SiO2(101) (α-cristobalite, 4.9 single silanols/nm²), band of the O-H stretch of OH bonded to Si (the higher in wavenumber of 2 such; one mode per cell) at the reacting site after the step O-SiMe3* + Al2Me6 → O-Al2Me5* + SiMe4 (earlier: SiMe3(NMe2) binds at O-H and loses NMe2 as HNMe2), slab model with a cell area of 1.6 nm² by GGA-PBEsol (remark: not checked against measurements; the product may have lower forms; rough, from few k-points) → absolute IR intensity A per cell (E ∥ surface, both directions summed) 13 km/mol